Calculated properties

Calculations on Mo substituting for Zr in ZrCu5 in P6/mmm (1 in 6) with OFR2 yield a density of electronic states g(E) within roughly 0.4 eV on either side of the Fermi level of 0.699 states/eV per atom.
Calculations on the point defect Sn_{Al} in AlPdPt2 in Fmmm (1 out of 8) with HISS yield a density of electronic states g(E) within roughly 0.4 eV on either side of the Fermi level of 0.358 states/eV per atom.
Calculations on the neutral point defect v_{C} (site 3 of 3) in Zr2Hf6C3N5 in Cm (48-atom supercell) with PBEsol yield a density of electronic states g(E) within roughly 0.4 eV on either side of the Fermi level of 0.267 states/eV per atom.
Calculations on SnZnCu2O4 in Pmm2 with rVV10 (remark: doubtful: the cells may be in different spin or electronic states, so their differences needn't come from the stated change) yield a density of electronic states g(E) within roughly 0.4 eV on either side of the Fermi level of 0.309 states/eV per atom and a spin polarization near the Fermi level of -0.31 %.
With OFR2, we obtain for V substituting for Mo (6-fold site) in tetragonal Mo5Si3 in I4/mcm (5% V) a density of electronic states g(E) within roughly 0.4 eV on either side of the Fermi level of 0.650 states/eV per atom.
With vdW-DF-cx, we obtain for Al6NiIrRu4 in P4mm a density of electronic states g(E) within roughly 0.4 eV on either side of the Fermi level of 0.538 states/eV per atom.
Calculations on a freestanding sheet of Ta2CS2 with rev-vdW-DF2 yield a density of electronic states g(E) within roughly 0.4 eV on either side of the Fermi level of 0.271 states/eV per atom.
Calculations on a neutral Au vacancy (5-fold site) in Ca3Au4Zn7 in P-1 (28-atom cell) with BEEF-vdW yield a density of electronic states g(E) within roughly 0.4 eV on either side of the Fermi level of 0.428 states/eV per atom.
With MS-PBEl, we obtain for Mn substituting for Si (site 1 of 2) in Pd2Si in P-62m (16.7% Mn) a density of electronic states g(E) within roughly 0.4 eV on either side of the Fermi level of 0.325 states/eV per atom, a spin polarization near the Fermi level of 4.79 %, a net spin magnetization integrated over the cell of 4.767 μ_B and a maximum spin magnetic moment on a single atom of 4.165 μ_B.
Calculations on a neutral In vacancy (4-fold site) in Ba2AgIn3Sn4 in P-4m2 (30-atom cell) with PBEsol yield a density of electronic states g(E) within roughly 0.4 eV on either side of the Fermi level of 0.391 states/eV per atom.
Calculations on Pd2InO4 in I41/a with AM05 yield a density of electronic states g(E) within roughly 0.4 eV on either side of the Fermi level of 0.371 states/eV per atom.
With PBEsol, we obtain for NiNb4As in P4/mcc a density of electronic states g(E) within roughly 0.4 eV on either side of the Fermi level of 0.878 states/eV per atom.